Computed values

compound & space group & system & method & volume per atom [Å^3/atom] \\
\hline
WCoPtNi & Pmmm, orthorhombic & +0.8% biaxial strain in the (001) plane & MACE-MPA-0 (machine-learned potential) & 13 \\